Simulation summary

Ru₅NbZr₂B₂ [P4/mbm]; r²SCAN; resistivity times mean free path along worst axis 30.0 ×10⁻¹⁶ Ω m²
Ti₂Cu₂Tb₂Ba₂O₁₁ [P4/mmm]; r²SCAN+U (remark: 4f levels left out); calculated band gap 1.23 eV
ScLa₃Ba₃Te₈ [R3̄m]; r²SCAN+rVV10; states at the Fermi level per eV per atom of its element (Ba 5d) 0.47; states at the Fermi level per eV per atom of its element (La 5d) 0.89; states at the Fermi level per eV per atom of its element (La 4f) 0.11; states at the Fermi level per eV per atom of its element (Sc 3d) 0.71; states at the Fermi level per eV per atom of its element (Te 5s) 0.002; states at the Fermi level per eV per atom of its element (Te 5p) 0.044
SnBiKBr₆ [P4₂nm]; r²SCAN+rVV10; electrons per atom (filled shells, K 3p) 6.0; band centre from the valence band top (filled shells, K 3p) -12.76 eV; electrons per atom (filled shells, Bi 6s) 2.0; band centre from the valence band top (filled shells, Bi 6s) -10.22 eV; electrons per atom (filled shells, Bi 6p) 2.0; electrons per atom (filled shells, Sn 5s) 1.9